Computed values

reaction of adsorbed Mo(CH2CHCH2) with adsorbed O to give adsorbed Mo and adsorbed CH2CH(CH2)O on the (321) surface of molybdenum | rev-vdW-DF2 (remark: the saddle is only one stage's, and another may be higher; DFT didn't follow the whole path) | transition-state Mo–C bond length for the bond being broken 3.16 Å | C–O distance in the transition state, forming bond 1.78 Å | abs(ν_imag) at the TS, rigid slab 453 cm-1 | net Bader charge of the adsorbate at the transition state -1.58 e | change in forward activation energy on including zero-point energy -0.02 eV